Computed values

| compound | case | method | remark | result |
|---|---|---|---|---|
| amorphous Al$_2$O$_3$ surface with an OH density of 7.2 nm⁻² | reaction O-H* + Mo(NMe2)4 → O-Mo(NMe2)3* + HNMe2 (Mo(NMe2)4 = tetrakis(dimethylamido)molybdenum) at a full inhibitor layer of aniline (bound by aniline + OH* → C6H6N* + H2O; 4.5 per nm²), less one molecule per cell,, surface cell area 1.11 nm², p = 10 Pa | transition-state theory on r²SCAN+rVV10 | not checked against measurements; from a constrained structure, not a true saddle; one patch of a glass that a learned potential made; the slab has a lower form; with estimated vibrations | log10 of the prefactor of the reaction from the adsorbed state in s⁻¹ (250 °C) 9.4; log10 of the rate constant of the reaction from the adsorbed state in s⁻¹ (250 °C) -36.6 |
| Ge | diffusion of interstitial arsenic, path: the lowest for long-range travel, charge 0 | r2SCAN meta-GGA | a rival form or path lies close; this method missed its lab check | migration barrier at a hydrostatic volume change of -1.5% 0.087 eV; migration barrier at a hydrostatic volume change of +1.5% 0.068 eV; migration barrier at -2% biaxial strain in the (001) plane in the most favourable orientation 0.067 eV; migration barrier at +2% biaxial strain in the (001) plane in the most favourable orientation 0.075 eV; migration barrier at -1% strain under uniaxial stress along [110] in the most favourable orientation 0.068 eV; migration barrier at +1% strain under uniaxial stress along [110] in the most favourable orientation 0.083 eV |